PBEsol+D3(BJ) run on AlBN2 [P3m1, #156], (11-20) face, film thickness 7.1 Å finished: conduction band minimum below the vacuum level = 2.5 eV
DFT (LDA) run on CrPS4 [C2/m, #12], two-dimensional (2D) nanosheet, 2L finished: conduction band minimum below the vacuum level = 5.1 eV
DFT-PBEsol run on CdHgTe2 [R3m, #160], (11-20) face, film thickness 9.2 Å finished: conduction band minimum below the vacuum level = 4.1 eV
PBEsol+D3(BJ) run on SnO2, phosphorus atom occupying an oxygen lattice site in a sheet, 4.17% P-doped (remark: doubtful) finished: conduction band minimum below the vacuum level = 6.8 eV